{"formula": "amorphous In-Ga-Zn oxide (In:Ga:Zn = 5:1:3)", "case": "Zn atom (bonded to 4 O; 3.90 Å from the defect) at an O vacancy holding one H (charge +1; as H on metal; the missing O was bonded to 4 In; nearest metals In at 2.0 Å, In at 2.0 Å, In at 2.3 Å, In at 3.6 Å and In at 3.6 Å)", "xc": "r²SCAN", "remark": "such values missed their lab check; a learned potential made the glass", "nuclear quadrupole coupling constant C_Q of ⁶⁷Zn [MHz]": 14.5, "electric-field-gradient (EFG) asymmetry η": 0.16}
{"formula": "V_O defect in the interface region of a-HfO2 on a-SiO2, interface model 2", "case": "2.6 Å into the amorphous HfO2 from interface 1, total charge 0, reaction: the O vacancy + H2 → 2 H on its cations", "xc": "HISS + transition-state theory with a kT/h prefactor", "remark": "one path at one site in one model; not checked against measurements", "lg(k_f/s⁻¹), ZPE-corrected, at 125 °C": 5.3, "lg(k_f/s⁻¹), ZPE-corrected, at 400 °C": 8.7}
{"formula": "m-hafnium oxide", "case": "Ni interstitial (Ni_i), N↑ − N↓ equivalent to 1 μB at q = +1 and 0 μB at q = 0", "xc": "DD-r2SCAN + one-dimensional multiphonon theory with HSE06 coupling", "remark": "a lower electronic state was found; one vibration describes it poorly; other routes probably dominate; such values missed their lab check badly, and real capture can be far faster", "direct multiphonon electron capture cross-section at room temperature, charge state +1 [cm²]": 1.9e-17}
{"formula": "SiH2I2* → SiHI2* + H* step on Ni-terminated δ-Ni2Si(100), indexed with b < a < c, at an Si precoverage of 13.4 nm⁻²", "case": "in-plane cell area 1.05 nm²", "xc": "rev-vdW-DF2", "remark": "this method missed its lab check on clean surfaces' barriers; the surface itself rearranges; it binds differently on the clean surface", "change in transition-state energy from the clean surface, with both energies relative to the gas [eV]": 2.23}
{"formula": "chlorinated α-Al2O3(0001) bearing 5.1 nm⁻² terminal Cl and 5.1 nm⁻² bridging OH", "case": "reaction O-H* + HfCl4 → O-HfCl3* + HCl (first ligand exchange), in-plane supercell area of 1.37 nm²", "xc": "HSE06-D3(BJ)//r2SCAN+rVV10", "remark": "r2SCAN+rVV10 missed its lab check on barriers", "transition-state energy above the adsorbed reactants [eV]": 1.91, "E(TS) − E(separated reactants) [eV]": 1.42, "reverse activation barrier from an intermediate [eV]": 0.28}
{"formula": "scission of surface-bound CHCHCCHCH into surface-bound CHCHCCH and CH on Ir(100)", "xc": "rev-vdW-DF2", "remark": "this method missed its lab check", "activation barrier relative to the adsorbed reactant [eV]": 1.41}
{"formula": "germanium (100) surface (2×1) whose dimers each carry one hydrogen atom and one OH group, with all the groups on the same side of the row", "case": "C atom (in C2H5Zn; bonded to 2 H, C and Zn) of reacted ZnEt2 (split into C2H6OZn (with OH from the slab, on O) and C2H5 (on Ge)), adsorbed at an areal density of 0.78/nm²", "xc": "r2SCAN ΔSCF on r2SCAN+rVV10 geometries", "remark": "its lab check passed, but had no case like this; other products may be lower", "C 1s BE (vs. E_vac of the adsorbate-free surface, one-point calibration to experiment) [eV]": 288.35}
{"formula": "intermediate in the gas-phase formation of Sc(CH3)Br2 and In(CH3)2Br from ScBr3 and In(CH3)3 via ligand exchange", "case": "2S+1 = 1, both reactant-side and product-side bonds present", "xc": "ωB97X-D3(BJ)", "r(Sc–Br) of the scissile bond [Å]": 2.52, "Mayer bond order of the Sc–Br bond broken in the reaction": 0.81, "r(In–C) of the scissile bond [Å]": 2.34, "Mayer bond order of the In–C bond broken in the reaction": 0.41, "Sc–C distance (bond formed in the reaction) [Å]": 2.25, "scandium-carbon bond order from Mayer analysis for the bond that the reaction forms": 0.72}
{"formula": "zinc-blende gallium arsenide", "case": "Sn–vacancy defect pair (SnGa–VAs), charge 0, atom: As with 3 Ga at 2.43 to 2.45 Å and 1 Sn at 2.68 Å, 2.7 Å from the defect", "xc": "PBEsol ΔSCF on r2SCAN geometries", "remark": "such values missed their lab check; one k-point can split like atoms by about 0.3 eV", "As 3d core-level shift relative to the perfect crystal [eV]": -0.16}
{"formula": "bare aluminum (111) substrate", "case": "band of the Al-N stretch of N bonded to Al and two C (mixed with the symmetric N-C stretch of CH3 bonded to N; one mode per cell) at the reacting site after the step SiMe3(NMe2) → SiMe3* + NMe2*, in-plane cell area of 1.1 nm²", "xc": "r2SCAN+rVV10", "remark": "such values missed their lab check in r2SCAN+rVV10; the product may have lower forms", "harmonic frequency ω [cm^-1]": 580, "harmonic vibrational frequency upon H-to-D isotopic substitution [cm^-1]": 533}
{"formula": "amorphous In-Ga oxide (In:Ga = 1:2)", "case": "O atom (bonded to 2 In and 1 Ga; 2.63 Å from the defect) at interstitial H (charge -1; as H on metal; nearest metals Ga at 1.8 Å, In at 2.0 Å, In at 2.1 Å, Ga at 3.0 Å and Ga at 3.6 Å)", "xc": "LAK on r2SCAN geometries", "remark": "such values missed their lab check; a learned potential made the glass; usually not the lowest form at this charge", "nuclear quadrupole coupling constant C_Q of ¹⁷O [MHz]": 5.58}
{"formula": "inward diffusion of H at the ferromagnetic Ni(111) surface", "case": "the most weakly bound atom of an adsorbed layer of 14.7 H atoms/nm² (7 per cell), with the others left on the surface, from its most stable site on the surface to that up to 2.15 Å deep", "xc": "r2SCAN+rVV10 on rescaled rev-vdW-DF2 geometries", "remark": "not checked against measurements; the saddle leads to a state with another adatom moved", "overall activation energy (no ZPE) [eV]": 0.78}
{"formula": "F migration toward the Si/Ti-terminated (0001) face of Ti5Si3 from just beneath it", "case": "fluorine at 2.1 atoms per nm², moving from its lowest energy minimum at depths of 2.15 to 4.3 Å to its lowest at depths up to 2.15 Å", "xc": "rev-vdW-DF2 + harmonic transition-state theory", "remark": "not checked against measurements", "log10 of the rate coefficient in 1/s at 200 °C": -8.2, "log10 of the rate coefficient in 1/s at 300 °C": -4.6, "log10 of the rate coefficient in 1/s at 400 °C": -2.0}
{"formula": "cubic Al2Sc", "sg": "Fd-3m", "case": "C–vacancy defect pair (C_i–V_Sc)", "xc": "r²SCAN", "remark": "a host atom left its site as it relaxed; only metastable, as the same atoms are lower as a pair", "Ω_rel (supercell size: 192 sites) [Å^3]": 6.5, "distance from the point-defect atom to the closest aluminum atom [Å]": 2.06, "separation between the C defect and the vacancy center [Å]": 1.64}
{"formula": "S/Mo(100) at a coverage of 10.1 atoms/nm²", "case": "recoil ejection of Mo from the surface, outward normal recoil of Mo (9 Mo-Mo, 4 Mo-S surface bonds, depth 1.56 Å below the top atom), cell area 0.79 nm², 0 K", "xc": "r2SCAN molecular dynamics", "remark": "this method missed its lab check on differences between elements' cohesive energies; it probably has to squeeze past another atom; from the kinematics of one elastic head-on hit from behind, so not a sputtering threshold", "lowest helium ion kinetic energy that can impart the threshold recoil [eV]": 70.3, "lowest neon ion kinetic energy that can impart the threshold recoil [eV]": 18.8, "lowest argon ion kinetic energy that can impart the threshold recoil [eV]": 13.0, "lowest krypton ion kinetic energy that can impart the threshold recoil [eV]": 10.9, "lowest xenon ion kinetic energy that can impart the threshold recoil [eV]": 11.1, "minimum incident electron energy to transfer the threshold recoil energy [keV]": 352}
{"formula": "gas-phase oxidative addition Ru(Me-amd)2(CO) + CH3CH2I → Ru(Me-amd)2(C2H5)I(CO)", "case": "Me-amd: N,N'-dimethylacetamidinate", "xc": "r2SCAN-D4//ωB97X-D3(BJ)", "remark": "the same calculation in ωB97M-V missed its lab check on transition metals' reaction enthalpies; the path may end in a higher isomer of the product", "ΔH_r(T = 298 K) [kJ/mol]": -68.2}